Simulation summary

r2SCAN gives orthorhombic Si7C [No. 25] (-2.4% uniaxial strain along [010]) an energy relative to the unstrained cell of 6.907 meV/atom and a uniaxial stress, positive in tension of -5.385 GPa.
r2SCAN predicts that tetragonal ScHfTaO6 [No. 102] has a volume of 12.1 Å³ per atom.
r2SCAN gives orthorhombic Sr2Lu2AgAuS6 [No. 38] a mean electron effective mass of 0.70 electron masses.
r2SCAN gives tetragonal Hf3Si2 [No. 127] a lowest optical phonon at the zone centre (negative if imaginary) of 99.69 cm⁻¹.
HSE06 predicts that ScNbO4 [Cmc21] (+1.6% biaxial strain in the (001) plane) (remark: without LO-TO splitting) has a highest zone-center phonon frequency of 974 cm⁻¹.
revTPSS gives tetragonal V4WC4 [No. 87] a density of states within about 0.2 eV of the Fermi level of 0.485 states/eV per atom.
DD-PBE0+SOC predicts that monoclinic ZnTeO4 [No. 13] (+2.4% biaxial strain in the (010) plane) has a calculated band gap of 3.29 eV.
MS2 predicts that hexagonal Sc3Ir2Sn3 [No. 189] has a density of states within about 0.2 eV of the Fermi level of 0.351 states/eV per atom.
rSCAN predicts that trigonal YScAu2Ge2 [No. 156] (remark: doubtful: the average over energy may be far from the value at the Fermi level itself, and can even change the other way) has a density of states within about 0.2 eV of the Fermi level of 0.318 states/eV per atom.
optB86b-vdW gives cubic TiIrAgCu [No. 216] a volume of 14.6 Å³ per atom.
HSE06 predicts that delta-Pd2Al3 has a calculated band gap of 0.00 eV.
PBEsol gives ZrSn5N8 [R-3m] a volume of 13.3 Å³ per atom.
HSE06+BSE gives AlNbO4 [I-4m2] a binding energy of the lowest direct exciton of 0.526 eV, an energy of the lowest bright exciton of 2.646 eV and a refractive index at 589 nm with excitons of 2.305.
r2SCAN predicts that tetragonal Ta3Nb4 [No. 139] (-1.5% biaxial strain in the (110) plane) has a lowest optical phonon at the zone centre (negative if imaginary) of 33.79 cm⁻¹.
PBEsol predicts that rhombohedral Au2AgAl [No. 166] (remark: without LO-TO splitting) has a highest zone-center phonon frequency of 322 cm⁻¹.
PET-OMat-S (machine-learned potential) predicts that Cs2PuCl6 [P-3m1] (+2.4% biaxial strain in the (11-20) plane) (remark: without LO-TO splitting) has a highest zone-center phonon frequency of 278 cm⁻¹.
HSE06 predicts that monoclinic Cd4Zn2SeS3Te2 [No. 5] (-3% biaxial strain in the (001) plane) has a calculated band gap of 1.55 eV.
PBEsol gives monoclinic MgAgScTe3 [No. 8] (remark: without LO-TO splitting) a highest zone-center phonon frequency of 253 cm⁻¹.
PBEsol gives Cd3SbCl3 [Pm] a mean electron effective mass of 0.17 electron masses.
HISS predicts that monoclinic Sn2Bi2Te5 [No. 8] has a volume of 35.2 Å³ per atom.
PET-OMAD-S (machine-learned potential) predicts that orthorhombic In3BP4 [No. 25] has a lowest optical phonon at the zone centre (negative if imaginary) of 56.46 cm⁻¹.
r2SCAN predicts that hexagonal La2PtPdP2 [No. 187] (+2% biaxial strain in the (0001) plane) has a lowest optical phonon at the zone centre (negative if imaginary) of 69.49 cm⁻¹.
BEEF-vdW predicts that Sn2Cd3S2Te3 [R-3m] (remark: doubtful: the cell's symmetry or starting geometry may have kept it from a lower structure) has a volume of 27.9 Å³ per atom.
r2SCAN gives monoclinic NiPtAs4 [No. 14] a volume of 17.0 Å³ per atom.